Computed values

[r²SCAN+rVV10] antimonselite (antimony selenide), substitutional As impurity at the Sb site, substitutional on Wyckoff letter c (multiplicity 4), selenium coordination number 5, mean neighbour distance 2.84 Å: shortest As–Se bond length, q = +2 = 2.39 angstrom, As displacement from the ideal lattice site, charge state +2 = 0.43 angstrom, shortest As–Se bond length, q = -2 = 2.41 angstrom, As displacement from the ideal lattice site, charge state -2 = 0.86 angstrom
[r²SCAN] sphalerite zinc selenide, As interstitial: shortest As–Se bond length, q = +2 = 2.41 angstrom, shortest As–Zn bond length, q = +1 = 2.29 angstrom, shortest As–Zn bond length, q = 0 = 2.31 angstrom, shortest As–Zn bond length, q = -1 = 2.29 angstrom
[HSE06] 2H-molybdenum diselenide, substitutional As impurity at the Mo site: shortest As–Se bond length, q = +1 = 2.48 angstrom, As displacement from the ideal lattice site, charge state +1 = 0.70 angstrom, shortest As–Se bond length, q = 0 = 2.46 angstrom, As displacement from the ideal lattice site, charge state 0 = 0.61 angstrom, shortest As–Se bond length, q = -1 = 2.49 angstrom, As displacement from the ideal lattice site, charge state -1 = 0.57 angstrom
[HSE06] cristobalite-like GeSe2 (space group I-42d), As on Ge's site: shortest As–Se bond length, q = +1 = 2.34 angstrom, As displacement from the ideal lattice site, charge state +1 = 0.01 angstrom, shortest As–Se bond length, q = 0 = 2.40 angstrom, As displacement from the ideal lattice site, charge state 0 = 0.18 angstrom, shortest As–Se bond length, q = -1 = 2.43 angstrom, As displacement from the ideal lattice site, charge state -1 = 0.46 angstrom